{"compound": "the reaction Ru(cymene)* + O* → Ru(cyclo[C(C(CH3)2)CHCHC(CH3)CHCH])* + OH* on Ru(0001)", "system": "cymene: p-cymene", "method": "optB88-vdW//rev-vdW-DF2", "remark": "this method puts whole depositions too far uphill", "reaction energy relative to isolated adsorbed species, without coadsorbate interactions [eV]": 0.52}